NaLiAg2Sr2S4 in Cm | DFT-r2SCAN | average electron effective mass: 0.25 m0
Hg3Te2I2 in I2_13 | DFT-PBEsol | average electron effective mass: 0.27 m0
LuSi2TaO8 in I-4m2 | DFT-r2SCAN | average electron effective mass: 2.02 m0
Ga2In2TeS3Se2 in P1 | HISS | average electron effective mass: 0.21 m0
Zn2Sn2SbP3 in C2 | optB88-vdW (remark: doubtful: the gap is so narrow that the bands may be inverted) | average electron effective mass: 0.03 m0
MgBeZn4Se6 (magnesium beryllium zinc selenide) in P3m1 | LAK | average electron effective mass: 0.18 m0
CsMgAuSe2 in P2/c | DFT-r2SCAN | average electron effective mass: 0.42 m0
LiHg2GaTe4 (lithium mercury gallium telluride) in I-42m | DFT-r2SCAN | average electron effective mass: 0.09 m0
Zn3Hg2Te5 (zinc mercury telluride) in R3m | DFT-r2SCAN | average electron effective mass: 0.05 m0
NH4At in Imm2 | N12 | average electron effective mass: 0.31 m0
Rb2Na2SeTe in P4mm | SCAN | average electron effective mass: 0.25 m0
Mg5Hg3S8 in P3m1 | EV93 | average electron effective mass: 0.25 m0
MgZn2S2Te in P3m1 | mBJ | average electron effective mass: 0.28 m0
Na4OCl2 in I4/mmm | DFT-PBEsol | average electron effective mass: 0.37 m0
TlMgInI2Br4 in C2 | TM | average electron effective mass: 0.80 m0
Ba4HfGe3O12 in P4/mmm | DFT (LDA) | average electron effective mass: 0.31 m0
Ga2IClBr4 in P1 | optB88-vdW | average electron effective mass: 0.94 m0
LiTaOsGe in F-43m | DFT-PBEsol | average electron effective mass: 0.36 m0
Zn4CdS5 (zinc cadmium sulfide) in I-4m2 | DFT-HSE06 | average electron effective mass: 0.20 m0
HgPb2I2Cl2 in Cm | SOGGA11 | average electron effective mass: 0.33 m0
SrMgTi2O6 (strontium magnesium titanium oxide) in Fm-3m | DFT-r2SCAN | average electron effective mass: 0.61 m0
Bi3SbTe4S2 in Pm | r²SCAN+D4 | average electron effective mass: 0.11 m0
Pb2CdS3 (lead cadmium sulfide) in Cmcm | DFT-PBEsol | average electron effective mass: 0.90 m0
KIrS2 (potassium iridium sulfide) in R-3m | LDA+SOC | average electron effective mass: 0.41 m0
CsNaCdSnS4 in I-4 | DFT-r2SCAN | average electron effective mass: 0.32 m0
SrCdO2 (strontium cadmium oxide) in P3_121 | r²SCAN+D4 | average electron effective mass: 0.38 m0
Cs2Na2HgP2 (cesium sodium mercury phosphide) in R-3m | DFT-r2SCAN | average electron effective mass: 0.34 m0
Ge4O2SBr2 in C2/m | DFT-PBEsol | average electron effective mass: 0.32 m0
BeSnPAs in I2_12_12_1 | DFT-r2SCAN | average electron effective mass: 0.32 m0
FrCs2I3F6 in C2/m | r²SCAN+D4 | average electron effective mass: 0.97 m0
CaTl2Cl4 (calcium thallium chloride) in C2/m | DFT-PBEsol | average electron effective mass: 0.58 m0
Mg2Cd2S3Se in P3m1 | DFT-r2SCAN | average electron effective mass: 0.20 m0